Q: What does rev-vdW-DF2 give for NbF adsorbed on Si-terminated NbSi2(10-12)?
A: The shortest bond from adsorbate Nb to surface Si is 2.56 Å, the shortest bond from adsorbate Nb to surface Nb is 3.20 Å and the Nb-F bond length within the adsorbate is 1.90 Å.